DFT results

Task: estimate the DFT (PBEsol) result for HfNb5C3N3 in P3m1.
Answer: B0 310 GPa

Task: estimate the PET-MAD-S 1.6 (machine-learned potential) result for Sc2GeMoO8 in I-4.
Answer: B0 170 GPa

Task: estimate the MACE-MPA-0 (machine-learned potential) result for YInO3 in R3c.
Answer: B0 145 GPa

Task: estimate the MACE-MPA-0 (machine-learned potential) result for NiAlCu2 in I-4m2.
Answer: B0 146 GPa

Q: What does DFT (PBEsol) give for TiPtSi in F-43m?
A: The B0 is 180 GPa.

Q: What does DFT (PBEsol) give for KTlH2I4 in I422?
A: The B0 is 13 GPa.

Q: What does DFT (PBEsol) give for HfN in P63/mmc?
A: The B0 is 286 GPa.
As measured, HfN (Fm-3m) has a bulk modulus of 260 GPa.

Task: estimate the HISS result for BaSr3Mg2Sb2As2 in Cm.
Answer: B0 38 GPa

Task: estimate the DFT (r2SCAN) result for BeCdGe2P4 in I-4.
Answer: B0 82 GPa

Q: What does DFT (PBEsol) give for Y4CNO2 in I4/mmm?
A: The B0 is 159 GPa.

Task: estimate the DFT (PBEsol) result for AuAg2In in I4/mmm.
Answer: B0 115 GPa

Q: What does DFT (PBEsol) give for roquesite (CuInS2)?
A: The B0 is 76 GPa.
Experimentally, it has a bulk modulus of 71.1 GPa (chalcopyrite).